Relaxed structures from a DFT study of Mo(N(CH3)2)4 adsorbed on Mo(321) precovered with 6.6 CO per nm²

They can include metastable forms and reference structures, such as a clean host or a free molecule. Learned potentials proposed many of the starting structures, and made any amorphous part.

A slab (C19H24Mo100N4O11), relaxed in rev-vdW-DF2 with the first 45 atoms held:
158
Lattice="13.6343 0 0 -5.9991 12.2436 0 0 0 30" pbc="T T F"
Mo 0 0 6
Mo 2.363 1.36 6
Mo 4.727 2.721 6
Mo 7.09 4.081 6
Mo 9.453 5.442 6
Mo -1.818 6.802 6
Mo 0.545 8.162 6
Mo 2.909 9.523 6
Mo 5.272 10.883 6
Mo 9.271 0.291 6.841
Mo 11.635 1.652 6.841
Mo 0.364 3.012 6.841
Mo 2.727 4.373 6.841
Mo 5.09 5.733 6.841
Mo 7.453 7.093 6.841
Mo -3.818 8.454 6.841
Mo -1.454 9.814 6.841
Mo 0.909 11.175 6.841
Mo 4.908 0.583 7.683
Mo 7.272 1.943 7.683
Mo 9.635 3.304 7.683
Mo -1.636 4.664 7.683
Mo 0.727 6.025 7.683
Mo 3.09 7.385 7.683
Mo 5.454 8.745 7.683
Mo 7.817 10.106 7.683
Mo -3.454 11.466 7.683
Mo 0.545 0.875 8.525
Mo 2.909 2.235 8.525
Mo 5.272 3.595 8.525
Mo 7.635 4.956 8.525
Mo 9.998 6.316 8.525
Mo -1.272 7.677 8.525
Mo 1.091 9.037 8.525
Mo 3.454 10.397 8.525
Mo 5.817 11.758 8.525
Mo 9.817 1.166 9.366
Mo 12.18 2.526 9.366
Mo 0.909 3.887 9.366
Mo 3.272 5.247 9.366
Mo 5.636 6.608 9.366
Mo 7.999 7.968 9.366
Mo -3.272 9.328 9.366
Mo -0.909 10.689 9.366
Mo 1.454 12.049 9.366
Mo 3.112 0.118 10.194
Mo 5.469 1.466 10.224
Mo 7.825 2.816 10.214
Mo 10.187 4.189 10.221
Mo -1.106 5.537 10.165
Mo 1.261 6.897 10.182
Mo 3.623 8.266 10.189
Mo 5.993 9.623 10.197
Mo -5.262 10.977 10.17
Mo -0.722 8.582 11.02
Mo 1.631 9.919 11.044
Mo 12.375 0.429 11.066
Mo 1.131 1.807 11.063
Mo 3.492 3.166 11.069
Mo 5.843 4.501 11.069
Mo 8.185 5.849 11.07
Mo -3.098 7.205 11.083
Mo 4.011 11.305 11.081
Mo 8.049 0.687 11.925
Mo 10.38 2.032 11.91
Mo -0.875 3.396 11.896
Mo 1.47 4.801 11.863
Mo 3.824 6.18 11.89
Mo 6.202 7.494 11.877
Mo 8.525 8.807 11.861
Mo -2.715 10.193 11.922
Mo -0.347 11.589 11.948
Mo -0.562 6.406 12.644
Mo -4.719 11.821 12.608
Mo 3.643 0.999 12.741
Mo 6.073 2.319 12.738
Mo 8.466 3.686 12.713
Mo 10.752 5.076 12.738
Mo 1.831 7.85 12.696
Mo 4.282 9.177 12.729
Mo 6.665 10.524 12.68
Mo 12.933 1.306 13.549
Mo 6.408 5.308 13.541
Mo -2.643 8.129 13.52
Mo 1.661 2.643 13.564
Mo 4.042 3.962 13.567
Mo 2.167 10.761 13.639
Mo 4.657 12.049 13.624
Mo 8.767 6.732 13.699
Mo -0.206 9.339 13.675
Mo 10.978 2.762 14.337
Mo 4.154 7.004 14.289
Mo -2.329 11.147 14.338
C 2.139 0.338 14.412
Mo 8.459 1.538 14.409
Mo -0.393 4.229 14.393
Mo 1.891 5.533 14.371
C 0.244 7.312 14.361
Mo 6.611 8.389 14.396
C 2.805 8.864 14.402
Mo -4.629 9.657 14.436
Mo 5.92 0.273 14.451
C 4.605 2.241 14.537
C 5.457 10.122 14.504
C 7.197 3.746 14.591
O 1.202 1.127 14.994
C 1.874 11.726 15.299
O 5.011 10.97 15.382
O 0.445 6.654 15.484
O 3.034 8.298 15.542
O 4.805 1.64 15.64
O 7.443 3.035 15.601
C -0.414 9.744 15.631
H -2.001 6.037 15.747
H -2.349 7.81 15.681
C 2.4 4.247 15.849
N 9.572 6.504 15.819
H 9.727 4.404 15.944
C 10.371 1.692 15.955
C -2.664 6.835 16.127
O 7.421 0.225 16.201
C -1.167 3.638 16.169
H 7.234 11.161 16.244
H 6.227 5.745 16.292
H 8.195 5.04 16.543
C 9.271 5.239 16.515
H 4.595 6.468 16.477
N 6.212 7.881 16.488
Mo 8.318 8.018 16.466
N -4.613 10.028 16.541
H -2.781 11.121 16.524
O 2.643 3.629 16.815
C 5.669 6.545 16.797
O -0.344 9.793 16.804
C 8.095 11.119 16.924
H -5.013 12.083 16.868
O 10.231 1.185 17.006
H -2.645 9.402 17.09
C -3.282 10.288 17.099
H -2.5 6.943 17.217
H 4.475 8.855 17.209
H 5.928 9.856 17.247
O -1.32 3.508 17.328
C 5.558 8.842 17.407
H 9.692 5.233 17.534
H 5.633 6.357 17.883
H 7.726 10.982 17.955
H -3.314 10.688 18.126
H 7.714 5.939 18.439
N 8.463 7.94 18.492
H 5.735 8.542 18.454
H -4.645 9.894 19.144
C 7.98 6.728 19.15
C 8.761 8.905 19.539
H 8.76 6.316 19.819
H 7.092 6.939 19.78
H -4.013 8.571 20.151
H 7.9 9.012 20.228

A slab (C19H24Mo100N4O11), relaxed in rev-vdW-DF2 with the first 45 atoms held:
158
Lattice="13.6343 0 0 -5.9991 12.2436 0 0 0 30" pbc="T T F"
Mo 0 0 6
Mo 2.363 1.36 6
Mo 4.727 2.721 6
Mo 7.09 4.081 6
Mo 9.453 5.442 6
Mo -1.818 6.802 6
Mo 0.545 8.162 6
Mo 2.909 9.523 6
Mo 5.272 10.883 6
Mo 9.271 0.291 6.841
Mo 11.635 1.652 6.841
Mo 0.364 3.012 6.841
Mo 2.727 4.373 6.841
Mo 5.09 5.733 6.841
Mo 7.453 7.093 6.841
Mo -3.818 8.454 6.841
Mo -1.454 9.814 6.841
Mo 0.909 11.175 6.841
Mo 4.908 0.583 7.683
Mo 7.272 1.943 7.683
Mo 9.635 3.304 7.683
Mo -1.636 4.664 7.683
Mo 0.727 6.025 7.683
Mo 3.09 7.385 7.683
Mo 5.454 8.745 7.683
Mo 7.817 10.106 7.683
Mo -3.454 11.466 7.683
Mo 0.545 0.875 8.525
Mo 2.909 2.235 8.525
Mo 5.272 3.595 8.525
Mo 7.635 4.956 8.525
Mo 9.998 6.316 8.525
Mo -1.272 7.677 8.525
Mo 1.091 9.037 8.525
Mo 3.454 10.397 8.525
Mo 5.817 11.758 8.525
Mo 9.817 1.166 9.366
Mo 12.18 2.526 9.366
Mo 0.909 3.887 9.366
Mo 3.272 5.247 9.366
Mo 5.636 6.608 9.366
Mo 7.999 7.968 9.366
Mo -3.272 9.328 9.366
Mo -0.909 10.689 9.366
Mo 1.454 12.049 9.366
Mo 3.092 0.107 10.197
Mo 5.462 1.469 10.193
Mo 7.827 2.815 10.19
Mo 10.196 4.198 10.204
Mo -1.092 5.545 10.176
Mo 1.272 6.901 10.197
Mo 3.629 8.26 10.197
Mo 5.999 9.621 10.212
Mo -5.259 10.982 10.181
Mo 3.487 3.152 11.042
Mo 12.378 0.415 11.068
Mo 1.121 1.792 11.07
Mo 5.841 4.506 11.085
Mo 8.198 5.86 11.065
Mo -3.101 7.222 11.081
Mo -0.704 8.596 11.058
Mo 1.664 9.942 11.077
Mo 4.034 11.292 11.072
Mo 8.046 0.681 11.889
Mo 10.362 2.033 11.894
Mo -0.903 3.396 11.876
Mo 1.469 4.804 11.916
Mo 3.834 6.147 11.906
Mo 6.199 7.48 11.903
Mo 8.528 8.816 11.894
Mo -2.75 10.209 11.906
Mo -0.369 11.594 11.893
Mo 3.68 1.038 12.676
Mo 6.108 2.333 12.672
Mo 8.494 3.742 12.684
Mo -0.595 6.429 12.657
Mo 1.832 7.783 12.73
Mo 4.265 9.156 12.75
Mo 6.693 10.512 12.704
Mo -4.705 11.86 12.748
Mo 10.76 5.083 12.753
Mo 12.855 1.25 13.498
Mo 6.433 5.286 13.546
Mo -2.596 8.159 13.536
Mo 1.655 2.584 13.566
Mo -0.203 9.408 13.556
Mo 2.146 10.732 13.553
Mo 4.607 12.023 13.63
Mo 3.997 3.983 13.693
Mo 8.78 6.745 13.697
Mo 6.03 0.161 14.298
Mo 10.887 2.737 14.324
Mo -0.398 4.081 14.286
Mo 4.179 6.954 14.275
C 2.185 0.613 14.411
Mo 8.444 1.492 14.368
C 0.136 7.437 14.39
Mo 6.595 8.361 14.399
C 2.781 8.829 14.416
Mo -2.307 11.113 14.42
C 4.787 2.185 14.475
C 7.312 3.534 14.48
Mo 1.596 5.654 14.497
Mo -4.56 9.616 14.482
C 5.45 10.118 14.492
C 3.225 4.47 15.425
O 4.989 10.953 15.38
O 3.037 8.261 15.542
O 2.632 0.311 15.59
O 5.031 1.608 15.569
O 7.401 2.97 15.612
O 0.42 6.991 15.58
C 2.176 12.124 15.612
C -0.412 2.631 15.694
H -1.995 5.996 15.748
H -2.349 7.769 15.738
C -0.914 10.431 15.735
H 9.825 4.361 15.784
N 9.578 6.45 15.815
C 10.361 1.773 16.049
H 7.332 11.06 16.095
C -2.664 6.783 16.151
H 6.196 5.681 16.274
O 2.596 4.864 16.401
H 8.255 4.876 16.405
C 9.318 5.133 16.412
N 6.171 7.816 16.472
Mo 8.256 7.902 16.5
O -0.244 1.879 16.595
H 4.576 6.405 16.574
N -4.624 9.849 16.637
O 2.207 11.467 16.597
O -0.331 10.037 16.686
C 5.66 6.477 16.816
C 8.09 10.987 16.888
H -4.968 11.919 16.912
O 10.34 1.354 17.141
H -2.513 6.852 17.245
H 4.437 8.819 17.16
H 5.907 9.791 17.241
H -2.727 9.165 17.344
H -2.918 10.933 17.252
H 9.733 5.06 17.43
C 5.514 8.782 17.385
C -3.427 9.991 17.497
H 5.713 6.289 17.902
H 7.564 10.879 17.851
H 7.923 5.669 18.369
H 5.658 8.47 18.431
N 8.285 7.771 18.541
H -3.7 10.024 18.559
C 8.03 6.454 19.124
H 8.181 9.774 19.264
C 8.193 8.742 19.622
H 7.108 6.454 19.739
H 8.863 6.159 19.792
H 7.265 8.588 20.207
H 9.037 8.629 20.33

A slab (C19H24Mo100N4O11), relaxed in rev-vdW-DF2 with the first 45 atoms held:
158
Lattice="13.6343 0 0 -5.9991 12.2436 0 0 0 30" pbc="T T F"
Mo 0 0 6
Mo 2.363 1.36 6
Mo 4.727 2.721 6
Mo 7.09 4.081 6
Mo 9.453 5.442 6
Mo -1.818 6.802 6
Mo 0.545 8.162 6
Mo 2.909 9.523 6
Mo 5.272 10.883 6
Mo 9.271 0.291 6.841
Mo 11.635 1.652 6.841
Mo 0.364 3.012 6.841
Mo 2.727 4.373 6.841
Mo 5.09 5.733 6.841
Mo 7.453 7.093 6.841
Mo -3.818 8.454 6.841
Mo -1.454 9.814 6.841
Mo 0.909 11.175 6.841
Mo 4.908 0.583 7.683
Mo 7.272 1.943 7.683
Mo 9.635 3.304 7.683
Mo -1.636 4.664 7.683
Mo 0.727 6.025 7.683
Mo 3.09 7.385 7.683
Mo 5.454 8.745 7.683
Mo 7.817 10.106 7.683
Mo -3.454 11.466 7.683
Mo 0.545 0.875 8.525
Mo 2.909 2.235 8.525
Mo 5.272 3.595 8.525
Mo 7.635 4.956 8.525
Mo 9.998 6.316 8.525
Mo -1.272 7.677 8.525
Mo 1.091 9.037 8.525
Mo 3.454 10.397 8.525
Mo 5.817 11.758 8.525
Mo 9.817 1.166 9.366
Mo 12.18 2.526 9.366
Mo 0.909 3.887 9.366
Mo 3.272 5.247 9.366
Mo 5.636 6.608 9.366
Mo 7.999 7.968 9.366
Mo -3.272 9.328 9.366
Mo -0.909 10.689 9.366
Mo 1.454 12.049 9.366
Mo 3.1 0.117 10.191
Mo 5.457 1.466 10.204
Mo 7.831 2.813 10.219
Mo 10.182 4.192 10.224
Mo -1.109 5.535 10.155
Mo 1.263 6.908 10.185
Mo 3.626 8.266 10.194
Mo 5.989 9.626 10.203
Mo -5.266 10.972 10.171
Mo -0.721 8.586 11.023
Mo 12.372 0.435 11.072
Mo 1.129 1.805 11.061
Mo 3.489 3.165 11.077
Mo 5.85 4.502 11.07
Mo 8.184 5.854 11.067
Mo -3.102 7.208 11.081
Mo 1.644 9.941 11.1
Mo 4.022 11.313 11.066
Mo 8.029 0.694 11.921
Mo 10.399 2.043 11.893
Mo -0.868 3.404 11.896
Mo 1.475 4.791 11.866
Mo 3.828 6.171 11.902
Mo 6.197 7.501 11.882
Mo 8.517 8.811 11.872
Mo -2.716 10.189 11.929
Mo -0.372 11.58 11.906
Mo -0.569 6.397 12.618
Mo -4.728 11.822 12.608
Mo 3.651 0.985 12.746
Mo 6.059 2.336 12.682
Mo 8.461 3.687 12.745
Mo 10.752 5.076 12.742
Mo 1.826 7.812 12.698
Mo 4.253 9.172 12.744
Mo 6.649 10.533 12.69
Mo 6.422 5.29 13.548
Mo -2.641 8.124 13.515
Mo 12.944 1.32 13.558
Mo 1.651 2.634 13.556
Mo 4.072 3.931 13.59
Mo 2.166 10.745 13.551
Mo 4.599 12.079 13.595
Mo 8.752 6.742 13.698
Mo -0.187 9.309 13.715
Mo 8.473 1.641 14.324
Mo 11.011 2.806 14.337
Mo 4.153 7.002 14.291
C 0.213 7.232 14.343
Mo -2.341 11.122 14.34
Mo 6.064 0.185 14.382
C 2.135 0.313 14.421
Mo -0.384 4.284 14.422
Mo 1.935 5.494 14.368
Mo 6.571 8.416 14.397
C 2.727 8.884 14.422
Mo -4.614 9.68 14.432
C 4.657 2.126 14.489
C 5.417 10.157 14.503
C 7.117 3.713 14.648
O 1.202 1.116 14.99
O 0.348 6.486 15.439
O 4.912 10.993 15.363
O 2.964 8.27 15.533
O 4.899 1.563 15.605
O 7.354 2.981 15.641
H -2.418 7.828 15.693
C -0.474 9.558 15.679
C 2.436 4.181 15.822
H -2.061 6.057 15.772
N 9.511 6.523 15.825
C 1.373 11.838 15.816
C 10.285 1.854 15.968
H 9.659 4.424 15.954
C -2.727 6.855 16.143
C -1.187 3.723 16.196
H 7.199 11.175 16.2
H 6.185 5.771 16.309
H 8.125 5.063 16.543
C 9.202 5.258 16.522
H 4.548 6.484 16.481
N 6.157 7.908 16.485
Mo 8.261 8.037 16.469
N -4.662 10.036 16.543
H -2.803 11.086 16.549
O 2.678 3.555 16.785
C 5.62 6.572 16.804
O 1.988 11.504 16.756
O -0.461 9.511 16.851
C 8.043 11.133 16.902
H -5.06 12.094 16.857
O 10.026 1.404 17.021
C -3.343 10.289 17.136
H -2.57 6.969 17.233
H 4.414 8.884 17.193
H -2.724 9.39 17.177
H 5.864 9.889 17.227
O -1.35 3.606 17.354
C 5.497 8.876 17.394
H 9.617 5.254 17.543
H 5.579 6.396 17.892
H 7.647 10.999 17.923
H -3.403 10.72 18.148
H 5.671 8.585 18.444
H 7.663 5.953 18.453
N 8.393 7.963 18.498
H -4.747 9.927 19.146
C 7.913 6.751 19.16
C 8.661 8.939 19.544
H 8.691 6.352 19.839
H 7.017 6.957 19.779
H -4.121 8.617 20.174
H 7.786 9.042 20.216

A slab (C19H24Mo100N4O11, net moment 1 μB), relaxed in rev-vdW-DF2 with the first 45 atoms held:
158
Lattice="13.6343 0 0 -5.9991 12.2436 0 0 0 30" pbc="T T F"
Mo 0 0 6
Mo 2.363 1.36 6
Mo 4.727 2.721 6
Mo 7.09 4.081 6
Mo 9.453 5.442 6
Mo -1.818 6.802 6
Mo 0.545 8.162 6
Mo 2.909 9.523 6
Mo 5.272 10.883 6
Mo 9.271 0.291 6.841
Mo 11.635 1.652 6.841
Mo 0.364 3.012 6.841
Mo 2.727 4.373 6.841
Mo 5.09 5.733 6.841
Mo 7.453 7.093 6.841
Mo -3.818 8.454 6.841
Mo -1.454 9.814 6.841
Mo 0.909 11.175 6.841
Mo 4.908 0.583 7.683
Mo 7.272 1.943 7.683
Mo 9.635 3.304 7.683
Mo -1.636 4.664 7.683
Mo 0.727 6.025 7.683
Mo 3.09 7.385 7.683
Mo 5.454 8.745 7.683
Mo 7.817 10.106 7.683
Mo -3.454 11.466 7.683
Mo 0.545 0.875 8.525
Mo 2.909 2.235 8.525
Mo 5.272 3.595 8.525
Mo 7.635 4.956 8.525
Mo 9.998 6.316 8.525
Mo -1.272 7.677 8.525
Mo 1.091 9.037 8.525
Mo 3.454 10.397 8.525
Mo 5.817 11.758 8.525
Mo 9.817 1.166 9.366
Mo 12.18 2.526 9.366
Mo 0.909 3.887 9.366
Mo 3.272 5.247 9.366
Mo 5.636 6.608 9.366
Mo 7.999 7.968 9.366
Mo -3.272 9.328 9.366
Mo -0.909 10.689 9.366
Mo 1.454 12.049 9.366
Mo 3.094 0.092 10.177
Mo 5.455 1.457 10.21
Mo 7.819 2.82 10.196
Mo 10.189 4.17 10.222
Mo -1.084 5.54 10.222
Mo 1.276 6.898 10.165
Mo 3.636 8.271 10.212
Mo 6.004 9.621 10.19
Mo -5.266 10.977 10.192
Mo 12.384 0.429 11.03
Mo 5.844 4.49 11.003
Mo -3.066 7.205 11.04
Mo 1.66 9.94 11.02
Mo 1.089 1.764 11.053
Mo 3.478 3.141 11.055
Mo 8.204 5.858 11.086
Mo -0.725 8.582 11.089
Mo 4.008 11.317 11.075
Mo 8.008 0.701 11.886
Mo 10.399 2.106 11.914
Mo -0.851 3.425 11.945
Mo 1.489 4.75 11.914
Mo 3.827 6.187 11.884
Mo 6.198 7.502 11.898
Mo 8.564 8.854 11.931
Mo -2.733 10.208 11.883
Mo -0.323 11.565 11.919
Mo 6.61 10.532 12.637
Mo 3.637 0.951 12.682
Mo 8.353 3.686 12.736
Mo -0.378 6.432 12.733
Mo 1.829 7.797 12.719
Mo 4.245 9.152 12.729
Mo -4.655 11.867 12.732
Mo 6.024 2.349 12.763
Mo 10.817 5.084 12.777
Mo 4.084 3.992 13.49
Mo -0.213 9.49 13.485
Mo 4.546 12.12 13.514
Mo 1.732 2.676 13.645
Mo 6.29 5.402 13.553
Mo 8.733 6.645 13.554
Mo 12.937 1.301 13.655
Mo -2.542 7.967 13.693
Mo 2.158 10.73 13.713
Mo 8.522 1.391 14.252
Mo 2.002 5.538 14.31
Mo -2.177 10.926 14.267
C 4.246 2.102 14.437
C 9.216 4.756 14.408
C 5.276 10.396 14.439
Mo 5.799 0.302 14.503
Mo 10.525 2.951 14.524
C -1.635 6.274 14.498
Mo 4.077 7.027 14.479
Mo 6.584 8.396 14.45
C 2.647 8.811 14.462
Mo 8.765 9.683 14.5
Mo -0.647 4.218 14.576
C -5.721 11.832 14.551
C 12.443 2.107 15.327
C 1.397 3.654 15.323
C 6.111 6.276 15.284
C -2.898 8.997 15.291
C 1.743 11.79 15.274
O 4.586 1.582 15.595
O 9.486 4.351 15.623
O 3.006 8.353 15.637
O 5.532 9.857 15.565
O -1.487 5.739 15.666
O 7.894 11.261 15.671
O 7.436 0.497 16.128
O 5.746 7.14 16.147
O -3.246 9.973 16.055
O 1.59 4.563 16.193
O 12.084 2.884 16.262
H -0.707 10.688 16.573
H 10.755 0.423 16.655
H 7.729 2.822 16.696
H 6.001 3.276 16.711
H 3.753 11.289 17.168
C 6.893 3.117 17.341
H 1.413 9.354 17.255
C 4.311 12.163 17.536
C -0.755 10.996 17.649
H -1.256 11.973 17.694
H 7.164 4.077 17.818
H 10.46 2.655 18
H -1.382 10.244 18.163
N 0.568 11.048 18.221
H 5.144 11.804 18.169
N 9.444 0.826 18.274
C 1.248 9.764 18.268
N 6.624 2.111 18.372
Mo 7.575 0.444 18.569
C 10.118 2 18.818
H 4.722 2.875 18.835
H 0.653 9.034 18.848
H 2.234 9.862 18.751
C 5.662 2.606 19.349
H 11.009 1.711 19.405
H 9.437 2.568 19.466
H 6.045 3.512 19.856
H 5.434 1.849 20.108
N 7.767 0.139 20.502
H 9.874 0.183 20.66
H -0.311 12.044 20.706
C 0.604 12.059 21.312
C 2.993 12.214 21.27
H 3.077 11.178 21.651
H 0.718 11.058 21.771
H 6.468 0.546 22.133
H 8.998 0.642 22.15

A slab (C19H24Mo100N4O11), relaxed in rev-vdW-DF2 with the first 45 atoms held:
158
Lattice="13.6343 0 0 -5.9991 12.2436 0 0 0 30" pbc="T T F"
Mo 0 0 6
Mo 2.363 1.36 6
Mo 4.727 2.721 6
Mo 7.09 4.081 6
Mo 9.453 5.442 6
Mo -1.818 6.802 6
Mo 0.545 8.162 6
Mo 2.909 9.523 6
Mo 5.272 10.883 6
Mo 9.271 0.291 6.841
Mo 11.635 1.652 6.841
Mo 0.364 3.012 6.841
Mo 2.727 4.373 6.841
Mo 5.09 5.733 6.841
Mo 7.453 7.093 6.841
Mo -3.818 8.454 6.841
Mo -1.454 9.814 6.841
Mo 0.909 11.175 6.841
Mo 4.908 0.583 7.683
Mo 7.272 1.943 7.683
Mo 9.635 3.304 7.683
Mo -1.636 4.664 7.683
Mo 0.727 6.025 7.683
Mo 3.09 7.385 7.683
Mo 5.454 8.745 7.683
Mo 7.817 10.106 7.683
Mo -3.454 11.466 7.683
Mo 0.545 0.875 8.525
Mo 2.909 2.235 8.525
Mo 5.272 3.595 8.525
Mo 7.635 4.956 8.525
Mo 9.998 6.316 8.525
Mo -1.272 7.677 8.525
Mo 1.091 9.037 8.525
Mo 3.454 10.397 8.525
Mo 5.817 11.758 8.525
Mo 9.817 1.166 9.366
Mo 12.18 2.526 9.366
Mo 0.909 3.887 9.366
Mo 3.272 5.247 9.366
Mo 5.636 6.608 9.366
Mo 7.999 7.968 9.366
Mo -3.272 9.328 9.366
Mo -0.909 10.689 9.366
Mo 1.454 12.049 9.366
Mo 3.088 0.111 10.186
Mo 5.472 1.465 10.2
Mo 7.82 2.843 10.213
Mo 10.185 4.178 10.218
Mo -1.1 5.544 10.215
Mo 1.287 6.902 10.194
Mo 3.643 8.277 10.198
Mo 6.013 9.632 10.206
Mo -5.269 10.983 10.203
Mo 1.096 1.776 11.03
Mo -3.085 7.198 11.032
Mo 4.018 11.291 10.995
Mo 12.399 0.424 11.086
Mo 3.452 3.143 11.062
Mo 5.849 4.488 11.057
Mo 8.179 5.866 11.123
Mo -0.725 8.577 11.07
Mo 1.657 9.936 11.058
Mo 6.173 7.491 11.845
Mo 7.987 0.676 11.909
Mo 10.373 2.08 11.859
Mo 1.462 4.79 11.868
Mo 3.872 6.104 11.922
Mo 8.561 8.861 11.933
Mo -2.699 10.236 11.897
Mo -0.372 11.545 11.868
Mo -0.89 3.429 11.954
Mo 3.758 1.009 12.655
Mo 6.017 2.361 12.704
Mo -0.486 6.428 12.688
Mo 1.897 7.823 12.662
Mo 4.247 9.149 12.729
Mo 6.564 10.55 12.748
Mo -4.639 11.908 12.707
Mo 8.397 3.681 12.771
Mo 10.724 5.075 12.789
Mo 4.066 3.986 13.451
Mo 2.204 10.766 13.456
Mo 4.475 12.173 13.477
Mo 12.902 1.18 13.647
Mo 1.662 2.62 13.642
Mo 8.611 6.719 13.587
Mo -2.542 8.078 13.613
Mo -0.078 9.332 13.578
Mo 6.368 5.323 13.761
Mo 8.493 1.584 14.297
Mo 1.913 5.695 14.268
Mo -4.657 9.798 14.326
Mo 6.146 0.053 14.38
C 2.445 0.844 14.446
Mo 10.899 2.838 14.423
Mo 4.316 6.968 14.364
Mo 6.753 8.323 14.369
Mo -2.287 11.138 14.43
Mo -0.561 4.432 14.492
C -1.947 6.239 14.451
C 7.656 11.431 14.498
C 0.915 7.477 14.636
H 4.731 2.884 15.254
C 1.459 3.691 15.252
C -2.495 9.08 15.31
O 13.287 0.042 15.393
O 0.341 8.238 15.446
C 4.133 11.917 15.446
O 2.617 0.286 15.582
O -1.567 5.849 15.626
H 3.493 8.575 15.631
C 1.148 11.109 15.666
H 6.992 2.58 15.793
H 3.925 4.456 15.809
N 6.048 4.479 15.784
H 9.692 5.637 15.879
C 12.213 2.693 15.961
C 4.78 3.774 15.951
C 9.844 2.47 16.1
H 8.07 4.008 16.082
O 1.138 4.564 16.123
C 5.381 0.53 16.173
Mo 6.448 6.621 16.22
C 7.089 3.588 16.285
O -2.33 9.811 16.299
H 5.105 9.767 16.424
N 6.946 8.744 16.485
N 4.357 6.832 16.594
C 3.459 8.001 16.603
O 1.554 10.503 16.59
O 4.017 11.797 16.603
H 9.036 8.371 16.658
H 8.555 10.124 16.734
H 2.418 7.689 16.771
H 4.664 3.302 16.944
C 9.506 5.868 16.938
O -0.906 2.505 16.998
C 8.278 9.077 17.01
C 6.017 9.748 17.014
H 6.461 10.754 16.965
N 8.104 6.146 17.138
O 9.493 2.313 17.213
H 10.149 6.72 17.227
O 5.07 0.784 17.265
H 6.976 3.394 17.37
H 3.733 8.738 17.371
H 9.826 4.998 17.541
H 2.945 5.592 17.628
C 3.959 6.006 17.76
H 4.659 5.181 17.931
H 8.294 9.079 18.118
H 5.768 9.537 18.073
C 7.697 6.111 18.534
H 6.631 6.411 18.647
H 3.95 6.644 18.661
H 7.803 5.098 18.965
H 8.286 6.82 19.144

A slab (C11Mo99O11), relaxed in rev-vdW-DF2 with the first 45 atoms held:
121
Lattice="13.6343 0 0 -5.9991 12.2436 0 0 0 30" pbc="T T F"
Mo 0 0 6
Mo 2.363 1.36 6
Mo 4.727 2.721 6
Mo 7.09 4.081 6
Mo 9.453 5.442 6
Mo -1.818 6.802 6
Mo 0.545 8.162 6
Mo 2.909 9.523 6
Mo 5.272 10.883 6
Mo 9.271 0.291 6.841
Mo 11.635 1.652 6.841
Mo 0.364 3.012 6.841
Mo 2.727 4.373 6.841
Mo 5.09 5.733 6.841
Mo 7.453 7.093 6.841
Mo -3.818 8.454 6.841
Mo -1.454 9.814 6.841
Mo 0.909 11.175 6.841
Mo 4.908 0.583 7.683
Mo 7.272 1.943 7.683
Mo 9.635 3.304 7.683
Mo -1.636 4.664 7.683
Mo 0.727 6.025 7.683
Mo 3.09 7.385 7.683
Mo 5.454 8.745 7.683
Mo 7.817 10.106 7.683
Mo -3.454 11.466 7.683
Mo 0.545 0.875 8.525
Mo 2.909 2.235 8.525
Mo 5.272 3.595 8.525
Mo 7.635 4.956 8.525
Mo 9.998 6.316 8.525
Mo -1.272 7.677 8.525
Mo 1.091 9.037 8.525
Mo 3.454 10.397 8.525
Mo 5.817 11.758 8.525
Mo 9.817 1.166 9.366
Mo 12.18 2.526 9.366
Mo 0.909 3.887 9.366
Mo 3.272 5.247 9.366
Mo 5.636 6.608 9.366
Mo 7.999 7.968 9.366
Mo -3.272 9.328 9.366
Mo -0.909 10.689 9.366
Mo 1.454 12.049 9.366
Mo 3.109 0.121 10.201
Mo 5.47 1.464 10.232
Mo 7.828 2.813 10.219
Mo 10.189 4.184 10.215
Mo -1.1 5.534 10.153
Mo 1.273 6.896 10.188
Mo 3.631 8.266 10.197
Mo 6.005 9.632 10.184
Mo -5.271 10.981 10.168
Mo -0.692 8.591 11.047
Mo 12.373 0.44 11.074
Mo 1.126 1.813 11.069
Mo 3.498 3.159 11.073
Mo 5.838 4.499 11.059
Mo 8.19 5.857 11.072
Mo -3.071 7.217 11.061
Mo 1.631 9.92 11.053
Mo 4 11.309 11.082
Mo 8.042 0.681 11.932
Mo 10.382 2.029 11.92
Mo -0.871 3.403 11.907
Mo 1.477 4.794 11.873
Mo 3.845 6.169 11.899
Mo 6.198 7.501 11.881
Mo 8.558 8.831 11.884
Mo -2.688 10.205 11.901
Mo -0.351 11.575 11.972
Mo -0.561 6.395 12.613
Mo -4.73 11.824 12.6
Mo 3.631 1.016 12.745
Mo 6.079 2.317 12.75
Mo 8.44 3.662 12.722
Mo 10.742 5.075 12.733
Mo 1.849 7.836 12.734
Mo 4.254 9.156 12.669
Mo 6.573 10.534 12.692
Mo 8.755 6.653 13.495
Mo -2.662 8.071 13.519
Mo 12.921 1.341 13.58
Mo 1.641 2.667 13.57
Mo 4.08 3.965 13.58
Mo 6.439 5.318 13.591
Mo 4.664 12.06 13.62
Mo -0.242 9.252 13.738
Mo 2.182 10.747 13.658
Mo 6.669 8.409 14.25
Mo -4.61 9.626 14.232
Mo 10.983 2.799 14.34
Mo 4.239 7.031 14.293
C 0.276 7.217 14.342
Mo -2.432 11.147 14.333
Mo 5.956 0.319 14.413
C 2.075 0.351 14.448
Mo 8.495 1.544 14.431
Mo -0.439 4.367 14.433
Mo 1.953 5.532 14.352
C 2.87 8.916 14.438
C 4.659 2.264 14.566
C 5.666 10.149 14.739
C 7.319 3.95 14.783
O 1.115 1.133 14.977
C 1.861 11.726 15.302
O 0.331 6.43 15.427
C -1.191 9.667 15.44
O 3.135 8.304 15.543
O 5.075 10.968 15.473
O 4.804 1.608 15.642
O 7.628 3.166 15.679
C 2.533 4.26 15.828
C 10.427 1.745 16.005
C -1.604 4.181 16.099
O 7.473 0.302 16.169
O -1.776 10.034 16.434
O 2.759 3.645 16.794
O 10.291 1.241 17.048
O -2.055 4.33 17.166
